DFT results

With r²SCAN+U, we obtain for CsBa2Cr2F11 (space group I4/mmm) a linear pressure coefficient of Eg of -3.1 meV/GPa, a theoretical dE_g/d ln V of 0.13 eV, a theoretical derivative of the smallest direct gap with respect to ln V of -0.49 eV, a volume dependence of the magnetic moment, ∂ln m/∂ln V of 0.03 and a hydrostatic bulk modulus of 40.9 GPa.
Calculations on RbAgScCl6 (space group C2) with r²SCAN+rVV10 shifted to the HSE06 gap yield a refractive index n at 38° from [100] (λ = 589 nm) of 1.61, a principal refractive index at 589 nm (axis inclined 42° to c) of 2.04 and a refractive index n along [010] at λ = 589 nm of 2.24.
Calculations on BaCa2Ag (space group P4/mmm) with r2SCAN meta-GGA yield a mean atomic volume of 37.9 Å³/atom.
With r2SCAN meta-GGA, we obtain for CrSbS2 (space group R-3m) a theoretical bandgap of 0.00 eV.
With r²SCAN+rVV10, we obtain for Ga2GeBi (space group I-42d) a bulk resistivity times mean free path along the axis where the product is largest of 16.9 ×10⁻¹⁶ Ω m².
Calculations on Tl4SrZn3F12 (space group Im-3m) with r²SCAN shifted to the HSE06 gap yield a threshold energy for direct absorption of 10 per micrometer of 5.59 eV, a coefficient of direct absorption for 589 nm light of 0.00 per μm and a η_max of an ideal 0.5 μm thick solar cell (direct transitions only) of 0.0 %.
Calculations on Hf3Ni7Si4 (space group C2/m) with r2SCAN meta-GGA yield a real part of the dielectric function at 633 nm of 2.2 and an Im(ε) at 633 nm of 21.
With r2SCAN meta-GGA, we obtain for Sr6ZnAl2 (space group Immm) a formation energy per atom of -0.08 eV atom⁻¹.
With r2SCAN meta-GGA, we obtain for CaAuSn2 (space group Cmcm) a mean imaginary part of the interband dielectric function from 800 to 2500 nm of 31.
With r2SCAN meta-GGA, we obtain for Ca3AgIn (space group Cmcm) an average Ca Bader charge of 1.20 e, an average Ag Bader charge of -1.66 e and an average In Bader charge of -1.95 e.
Calculations on ZnPt(CN)6 (space group Fm-3m) with HSE06 hybrid DFT yield a theoretical bandgap of 7.06 eV.
With r2SCAN meta-GGA, we obtain for Sc4HfIn5 (space group P4/mmm) an average Sc Bader charge of 1.24 e, an average Hf Bader charge of 0.81 e and an average In Bader charge of -1.15 e.